First-principles data

formula; system; method; total magnetic moment μ_tot (spin contribution) [Bohr magnetons]
one Cl atom on free-standing graphene with a divacancy whose 4 rim atoms are replaced by N and O in turn; where it lands; RPBE-D3(0) on r2SCAN+rVV10 geometries; 0.80